rhombohedral Sr2NCl (strontium nitride chloride) in R-3m, no. 166 | BSE on r²SCAN | nitrogen K-edge XANES linear dichroic signal 1.72 Mb | Bethe-Salpeter exciton binding energy Eb of the first N 1s absorption peak -1.1 eV
Ga2AlN3 in Cmc21 | BSE on r²SCAN | nitrogen K-edge XANES linear dichroic signal 1.82 Mb | Bethe-Salpeter exciton binding energy Eb of the first N 1s absorption peak -1.4 eV
monoclinic N2 Si1 Sr1 in P21/c, no. 14 | BSE on r²SCAN | nitrogen K-edge XANES linear dichroic signal 1.56 Mb | Bethe-Salpeter exciton binding energy Eb of the first N 1s absorption peak 1.0 eV
CaHfN2 in R-3m | BSE on r²SCAN | nitrogen K-edge XANES linear dichroic signal 0.49 Mb | Bethe-Salpeter exciton binding energy Eb of the first N 1s absorption peak -1.2 eV